DFT results

crystal; symmetry; case; theory; remark; result
diamond cubic Si; -; Hᵢ-Cᵢ, spin state with total moment 1 μB for defect charge 0 and 0 μB for defect charge -1; DD-r2SCAN; such barriers missed their lab check, and real ones can be far lower; "classical electron capture barrier at charge 0 from the configuration coordinate diagram 0.02 eV; ΔEb for e⁻ capture (Marcus), initial charge state 0 0.02 eV; Marcus activation energy for hole capture by the defect in charge state -1 1.04 eV"
tetragonal B4 Ni1 Y1; I4/mmm; r²SCAN geometry; PBEsol + Boltzmann transport with a constant relaxation time; "the same calculation in r2SCAN missed its lab check on Hall coefficients for a constant mean free path; a component's sign depends on the scattering that is assumed"; "initial slope dρ_H/dB of the ordinary Hall resistivity for B ∥ a at 295 K (negative if electron-like) 2.35 ×10⁻¹⁰ m³/C; ordinary weak-field Hall coefficient at 295 K with the field along the c axis (negative for electron-like carriers) -12.9 ×10⁻¹⁰ m³/C; low-field ordinary Hall constant at 295 K, averaged over field directions (positive if hole-like) -2.74 ×10⁻¹⁰ m³/C"
an isolated pair of neutral Br and Hg atoms; -; lowest electronic state found; scalar-relativistic r2SCAN; -; "energy of the HOMO with the atoms 0.8 Å apart -2.30 eV; energy of the HOMO with the atoms 0.9 Å apart -2.49 eV; energy of the HOMO with the atoms 1 Å apart -2.78 eV; energy of the HOMO with the atoms 1.1 Å apart -3.11 eV; energy of the HOMO with the atoms 1.2 Å apart -3.43 eV; energy of the HOMO with the atoms 1.3 Å apart -3.71 eV"
amorphous InGaZnO4 (cooled at 270 K/ps); -; "12 O atoms (those within 4 Å of the defect) at an O vacancy holding one H (charge -1; as H on metal; the missing O was bonded to 1 In, 1 Ga and 2 Zn; nearest metals Ga at 1.9 Å, In at 2.2 Å, Zn at 2.2 Å, Zn at 2.7 Å and Zn at 3.6 Å)"; r2SCAN meta-GGA; "not checked against measurements; a learned potential made the glass; it may ionize in a larger cell; metals trap two of the electrons, and in HSE06 such forms are almost never as stable as charge +1; without the cell's charged background, about 0.2 eV higher per unit of positive charge"; mean O 1s binding energy shift in the initial-state approximation, relative to the same atoms without the defect -0.02 eV
CH₃CH₂CH₂C* → CH₃CH₂CHC* + H* on Al/Rh-terminated RhAl(110); -; -; rev-vdW-DF2; not checked against measurements; reaction energy E_rxn, non-interacting separate adsorbates -0.20 eV
non-crystalline Ga-Zn oxide of metal composition Ga:Zn = 1:1; -; "Ga atom (neighbours O at 1.77, 1.84 and 1.88 Å; H at 1.65 Å; nearest metal Zn at 2.66 Å; 1.65 Å from the defect) at an O vacancy holding two H (charge 0; as two H on metals; the missing O was bonded to 2 Ga and 2 Zn; nearest metals Ga at 1.9 Å, Zn at 2.3 Å, Zn at 2.7 Å, Zn at 3.0 Å and Ga at 3.0 Å)"; r2SCAN ΔSCF; "not checked against measurements; a learned potential made the glass"; Ga 2p chemical shift in binding energy, referenced to the average of all Ga sites in the defect-free film -0.47 eV
Zn-Zr co-doped wurtzite AlN with 8.33% Zn and 8.33% Zr on the cation sites; -; (0001) film, +2% epitaxial strain, one Al₄₀Zn₄Zr₄N₄₈ SQS supercell; DFT-LDA; the same calculation in r2SCAN+rVV10 missed its lab check; "ε∞ (E ⊥ c) 5.08; high-frequency relative permittivity ε∞ along c 5.38"
TiN(001)/m-ZrO₂(010)/TiN(001) (+5.5 O/nm²); -; "O atom (bonded to 1 Ti at 1.77 Å and 1 Zr at 1.99 Å with an angle of 143°; 3.9 Å from the defect's centre; 1.8 Å into the monoclinic ZrO2(010) from the electrode's outer plane) at Al on Zr's site (3.4 Å into the monoclinic ZrO2(010) from the electrode's outer plane) in a stack"; PBEsol ΔSCF on r2SCAN geometries; "atoms' shifts narrowly missed their lab check; one small model of the interface; includes a wider rearrangement of the stack; atoms move off their sites; the shift's zero is unsure by a few tenths of an eV"; "O 1s binding energy minus its mean over atoms 3 to 5.5 Å from the metal in monoclinic ZrO₂(010) without the defect -0.88 eV; frozen-orbital (initial-state) contribution to the O 1s BE shift relative to the mean line of defect-free monoclinic ZrO₂(010) at 3–5.5 Å from the metal -0.38 eV; total minus initial-state O 1s binding-energy shift, both referenced to the average 3–5.5 Å from the metal in monoclinic ZrO₂(010) without the defect -0.50 eV"
wurtzite ZnO; P6₃mc; As_Zn defect, defect charge +1, concentration 1e20 cm⁻³, carrier-phonon scattering not included; HSE06 (partly with r2SCAN force constants) + T-matrix and Boltzmann transport; "the same calculation in r2SCAN missed its lab check on dopants that give free carriers; the defect's scattering is probably a little low; the longest shear waves are probably too slow"; "mean defect scattering rate of 0.5 THz phonons 0.25 ns⁻¹; mean defect scattering rate of 1 THz phonons 3.6 ns⁻¹"
amorphous SiO2 with 4.1 Si-CH3 per nm²; -; "O atom (in a molecule with no bond to the surface; bonded to C; accepting an H bond from O) of intact adsorbed hexafluoroacetylacetone (enol), coverage 0.69 per nm²"; PBEsol ΔSCF on r2SCAN+rVV10 geometries; "not checked against measurements; one small patch, and a learned potential made the glass; at best metastable, as a reacted form is lower"; core-level O 1s binding-energy shift (relative to O bonded to C in gaseous Hhfac) -1.55 eV
OH-terminated amorphous Al₂O₃ (7.2 OH nm⁻²); -; "reaction O-H* + MoF6 → O-MoF5* + HF at a full inhibitor layer of (dimethylamino)trimethylsilane (bound by SiMe3(NMe2) + H* → SiC3H9* + C2H7N; 2.7 per nm²), less one molecule per cell,, slab cell with a surface area of 1.11 nm²"; rev-vdW-DF2//r2SCAN+rVV10; "not checked against measurements; one patch of a glass that a learned potential made; the slab has a lower form"; "transition-state energy relative to the separated reactants -0.08 eV; ETS − EIS, with the adsorbed state as initial state (IS) 0.63 eV; change in transition-state energy due to the inhibitor (inhibited − uninhibited, most favorable site on each) 0.76 eV; adsorbed-product state energy with respect to the isolated reactants -1.34 eV; reaction energy to the fully separated products, referenced to the separated reactants -1.01 eV"
cubic Mo; Im3̄m; freestanding 0.63-nm-thick (100)-oriented thin film, 4 atomic layers thick, top surface covered by an ordered nitrogen overlayer at 10.1 atoms nm⁻²; r2SCAN meta-GGA; "magnetic here, unlike the bulk, perhaps spuriously; functionals differ widely on its moments"; "max. site magnetic moment 1.11 μ_B; lowest signed atom-resolved magnetic moment (positive along the largest moment) -0.46 μ_B; net total of the atom-resolved magnetic moments (5-atom cell) 0.70 μ_B"
5-atom Al nucleus on a Ru(0001) substrate; -; prior to any reaction with the substrate; r2SCAN+rVV10; this method missed its lab check; energy of the heaped or upright form less the flat-lying form 1.96 eV
PH₃ adsorbed on monolayer MoS₂ (freestanding); -; molecular adsorbate, areal density 0.72 nm⁻²; HSE06-D3//r2SCAN+rVV10; not checked against measurements; electronic adsorption energy ΔE_ads, exothermic negative -0.29 eV
rutile TiO2; P42/mnm; interstitial Mg; DD-RSH-CAM; "a lower state may be missing; this method missed its lab check on levels"; "ZPL position for hole capture by a center of charge +1 3.52 eV; relaxation energy E_rel (hole capture, initial charge +1) 1.12 eV; mean phonon energy ħω for hole capture at q = +1 83 meV; lower limit of the Huang-Rhys parameter for hole capture at q = +1 13.6; classical barrier for nonradiative hole capture in charge state +1 1.28 eV; emission maximum assuming radiative hole capture by a center of charge +1 2.40 eV"
dissociation of surface-bound cyclo[C(CHCH₃)CHCHCHCH] into cyclo[C(CCH₃)CHCHCHCH]* and H* on CoSi₂(111) terminated by Si; -; -; r2SCAN+rVV10//rev-vdW-DF2; not checked against measurements; reaction energy E_rxn, non-interacting separate adsorbates 0.33 eV
the gas-phase dissociative ionization e⁻ + SiH2Et2 → SiHEt2⁺ + H + 2 e⁻; -; -; PBE0-D3(BJ)//ωB97X-D3(BJ); not checked against measurements; Eth (thermochemical, 0 K) 10.28 eV
Al2O3 on As-terminated In0.5Ga0.5As(001); -; "As atom (bonded to 1 Ga at 2.46 Å, 1 Al at 2.51 Å and 1 In at 2.69 Å; 0.0 Å from the defect's centre; 0.8 Å into the In0.5Ga0.5As from the interface) at an As dangling bond (backed by one Al, one Ga and one In) (charge -1; 0.8 Å into the In0.5Ga0.5As from the interface) in a stack"; PBEsol ΔSCF on HSE06 geometries; "atoms' shifts narrowly missed their lab check; one small model of the interface; the alloy is an ordered stand-in"; "ΔBE (As 3d, same atom, with defect minus without) -1.17 eV; contribution of initial-state effects to the arsenic 3d XPS shift compared with the same atom without the defect -0.87 eV; ΔEB^final(As 3d), screening term only, vs. the same atom without the defect -0.30 eV"
4H-SiC(0001̄) that is otherwise covered with H; -; "reaction NH2* → NH* + H* (decomposition of an adsorbed fragment; the group's H moves to a surface C atom that is two bonds from its site) at two neighbouring top atoms (C-NH2 and bare C), lateral cell area of 0.98 nm²"; HSE06-D3(BJ)//r2SCAN+rVV10 with a CCSD(T) cluster correction; r2SCAN+rVV10 missed its lab check on barriers; "barrier height 1.44 eV; reverse barrier 1.78 eV"
amorphous oxide with a metal composition of In:Ga:Zn = 5:1:6; -; "Zn atom (bonded to 4 O; 2.61 Å from the defect) at interstitial H (charge +1; as a hydroxyl; nearest metals Zn at 2.6 Å, Zn at 2.6 Å, In at 2.6 Å, Zn at 2.8 Å and Zn at 2.8 Å)"; r2SCAN meta-GGA; "such values missed their lab check; a learned potential made the glass; includes a lasting rearrangement of the glass"; "⁶⁷Zn quadrupolar coupling constant C_Q -20.3 MHz; EFG asymmetry parameter η 0.48"
interstitial hydrogen in amorphous indium gallium zinc oxide (In:Ga:Zn = 4:2:3); -; independent structural model 4 with 168 atoms; r2SCAN + transition-state theory; "a learned potential made the glass; the activation energy is too high, to judge by measurements"; "activation energy of the defect's diffusivity at charge +1, 100 to 400 °C 1.55 eV; log D0 (base 10, D0 in cm²/s) from the Arrhenius relation D = D0 exp(-Ea/kT), q = +1, 100 to 400 °C -0.5"
the (40-43) twin boundary in WC-type MoP; -; -; RPBE; not checked against measurements; W_sep 2.11 J/m²
V_O-2H complex in a-InGaO with In:Ga = 3:1; -; per-site values, averaged; HSE06 (relaxed in HSE06) + transition-state theory with r2SCAN prefactors; "a learned potential made the glass; not checked against measurements; in r2SCAN it would probably ionise first at some sites; a larger cell would probably lower r2SCAN's barrier at most sites"; "common logarithm of the lowest-barrier rate per second for one of two metal-bound H moving to form a hydroxyl, the other H staying on metal, q = 0, 100 °C -1.3; common logarithm of the lowest-barrier rate per second for one of two metal-bound H moving to form a hydroxyl, the other H staying on metal, q = 0, 250 °C 2.9; common logarithm of the lowest-barrier rate per second for one of two metal-bound H moving to form a hydroxyl, the other H staying on metal, q = 0, 400 °C 5.2"
Si(100)-(2×1), with one H on each dimer atom versus methylated amorphous SiO2 (a model of SiOCH), with 2.8 Si-CH3 and 1.4 OH per nm²; -; initial uptake of SiH3(NSi2H6) with no inhibitor, precursor partial pressure 10 Pa; transition-state theory on rev-vdW-DF2//r2SCAN+rVV10 (no better than guessing on published processes); "this method missed its lab check on sticking probabilities; first steps on ideal surfaces, not a film's selectivity; one patch of a glass that a learned potential made; the slab may have a lower form; this approach missed its lab check on selectivity"; "uptake-rate ratio of hydrogen-passivated silicon to SiOCH at 150 °C (log10 scale) -9.5; uptake-rate ratio of hydrogen-passivated silicon to SiOCH at 250 °C (log10 scale) -7.6; uptake-rate ratio of hydrogen-passivated silicon to SiOCH at 350 °C (log10 scale) -6.4"
unimolecular gas-phase decomposition of Fe(PF₃) to Fe + PF₃; -; -; PBE0-D3(BJ)//ωB97X-D3(BJ); "not checked against measurements; a ground state's spin is unsure"; bond dissociation energy at 0 K 0.28 eV
monoclinic HfO₂; -; Tiᵢ defect, spin state with total moment 0 μB for defect charge 0 and 1 μB for defect charge -1; r2SCAN meta-GGA; "the spin is unsure; a lower electronic state was found; such values missed their lab check"; "relaxation energy in charge state 0, from the equilibrium geometry of charge state -1 0.79 eV; SHR in charge state 0, from the geometry of charge state -1 42; accepting-mode phonon energy ħΩ for charge state 0, along the 0/-1 configuration coordinate 13 meV; accepting-mode phonon energy ħΩ for charge state -1, along the 0/-1 configuration coordinate 21 meV"
tetragonal NiZn; -; r²SCAN geometry; PBEsol + Boltzmann transport with a constant relaxation time; "the same calculation in r2SCAN missed its lab check on Hall coefficients for a constant mean free path; so anisotropic that a polycrystal's value can lie far from the mean"; "initial slope dρ_H/dB of the ordinary Hall resistivity for B ∥ a at 295 K (negative if electron-like) -0.126 ×10⁻¹⁰ m³/C; ordinary weak-field Hall coefficient at 295 K with the field along the c axis (negative for electron-like carriers) 1.22 ×10⁻¹⁰ m³/C; low-field ordinary Hall constant at 295 K, averaged over field directions (positive if hole-like) 0.322 ×10⁻¹⁰ m³/C"
the gas-phase dissociative electron attachment e⁻ + Nb(NH2) → Nb⁻ + NH2; -; -; B2GP-PLYP-D3(BJ)//ωB97X-D3(BJ); "not checked against measurements; an atom's spin-orbit lowering may be too small"; Eth (thermochemical, 0 K) 3.23 eV
gas-phase dissociative electron attachment e⁻ + RuCp(CO) → Ru(CO) + Cp⁻; -; -; r2SCAN-D4//ωB97X-D3(BJ); not checked against measurements; Eth (thermochemical, 0 K) 1.81 eV
dissociative ionization of gas-phase WOBr₃ by electron impact to give WOBr₂⁺ + Br + 2e⁻; -; -; B2GP-PLYP-D3(BJ)//ωB97X-D3(BJ); not checked against measurements; Eth (thermochemical, 0 K) 11.68 eV
indium interstitial in hydrogenated SiCN glass, 39 at.% hydrogen; -; charge state q = +2, lowest-energy site per supercell, averaged over supercells; r2SCAN meta-GGA; "this method missed its lab check; the glass is a bond-switching model; charge or spin leaves the guest in some cells"; minimum interatomic distance to In 2.38 Å
reactant complex of the gas-phase oxidative addition Ru(tmm)(CO)2 + NH3 → RuH(NH2)(tmm)(CO)2; -; "singlet; tmm: trimethylenemethane"; ωB97X-D3(BJ); -; "S_rel (298 K, 1 bar, separated reactants as zero) -146.4 J/(mol K); total Hirshfeld charge of the reactant 1 fragment -0.23 e"